We ran rev-vdW-DF2 on the band of the Hf-N stretch of NH2 bonded to Hf and N (one mode per cell) at the reacting site after the step O-HfCl3* + N2H4 → O-HfCl2(NHNH2)* + HCl (earlier: HfCl4 binds at O-H and loses Cl as HCl) on alpha-cristobalite SiO2 (101) surface carrying 4.9 × 10¹⁴ single silanols/cm² (in-plane cell area of 1.6 nm²) (remark: the product may have lower forms) and found that its mean length of the stretching bonds is 2.289 Å.